Formula; System; Method; Remark; Samarium dissolution energy (bixbyite Sm2O3 in, monoclinic ZrO2 out) [eV per Sm]; Change in the vacuum level difference across the slab relative to the undoped slab (surface closer to the dopants minus surface farther away) [eV]
unsupported 6-cation-layer ZrO2 (101) slab cleaved from the tetragonal P42/nmc phase; indexed on a 3.6 × 3.6 × 5.2 Å cell, bare, doped with 2 Sm for Zr and 1 O vacancy per 45 Å² cell, dopants in the outermost cation layer; LDA on r2SCAN+rVV10 geometries; not checked against measurements; -0.820; -0.59